Task: estimate the CCSD(T)//ωB97X-D3(BJ) result for the gas-phase dissociative electron attachment e⁻ + mmp → CH3OCH2C(O)CH3⁻ + CH3 (parent molecule: 1-methoxy-2-methyl-2-propoxyl radical) (remark: not checked against measurements).
Answer: thermodynamic threshold (T = 0 K) 0.85 eV

Task: estimate the HSE06 on r²SCAN geometries result for an O atom (bonded to 3 In; to 4 In without the defect; 1.77 Å from the defect) at interstitial H (charge +1; as a hydroxyl; nearest metals In at 2.4 Å, In at 2.7 Å, In at 2.8 Å, In at 2.9 Å and In at 3.3 Å) in a-InZnO (In:Zn = 2:1) (remark: such values missed their lab check; a learned potential made the glass).
Answer: C_Q(¹⁷O) 3.07 MHz